crystal	system	method	remark	mean effective coordination number of La	mean bond length of La [Å]	mean Bader charge of La [e]	shortest distance from La to La [Å]	shortest distance from La to O vacancy [Å]	mean change in the bond vectors far from the dopants [Å]
antipolar Pbca Hf$_{0.5}$Zr$_{0.5}$O$_{2}$ (001) slab in vacuum (6 cation layers)	Miller indices referred to a 10.0 × 5.2 × 5.1 Å cell, Hf and Zr alternating plane by plane, unpassivated, 2 La on Hf sites and 1 O vacancy per 53 Å² surface cell, dopants in the central layers	r²SCAN+rVV10	not checked against measurements; the doped film is only metastable	7.6	2.460	2.15	4.85	1.79	0.08